beta′-MoO3 (P2_1/c) by r²SCAN+U -> share of the heat-carrying phonons' scattering that is by four-phonon collisions at 300 K by the Boltzmann equation in r2SCAN+U 9.8 %, rise in the lattice thermal conductivity in r2SCAN+U at 300 K with one isotope of each element 0.6 %
MgTi2O5 (C2/c) by r²SCAN+U -> share of the heat-carrying phonons' scattering that is by four-phonon collisions at 300 K by the Boltzmann equation in r2SCAN+U 5.3 %
beta-TiAl2O5 (Cmcm) by r²SCAN+U -> share of the heat-carrying phonons' scattering that is by four-phonon collisions at 300 K by the Boltzmann equation in r2SCAN+U 8.1 %
NiLi2O2F (C2/m), temperature: 300, grain: 50 by r²SCAN+U -> share of the heat-carrying phonons' scattering that is by four-phonon collisions at 300 K by the Boltzmann equation in r2SCAN+U 19.0 %, free path beyond which half of the heat is carried at 300 K by the Boltzmann equation in r2SCAN+U 10.2 nm, share of the lattice thermal conductivity in r2SCAN+U at 300 K that is left in grains of 50 nm 74.1 %